crystal & system & functional & remark & mean energy of the minority-spin V d level in the valence band (above the valence band edge) [eV] & bottom of the minority-spin V d level in the valence band (above the valence band edge) [eV] & top of the minority-spin V d level in the valence band (above the valence band edge) [eV] & filling of the minority-spin V d level in the valence band [%] & share on V of the minority-spin V d level in the valence band [%] \\
\hline
2H-WSe2 (P63/mmc) with V on 12.5% of the W sites (2.0×10²¹ cm⁻³) & bulk layered crystal, periodic array of neutral dopants, at the undoped r2SCAN+rVV10 lattice, no spin-orbit coupling & LAK on r²SCAN+rVV10 geometries & not checked against measurements & -0.46 & -0.93 & 0.06 & 52 & 28 \\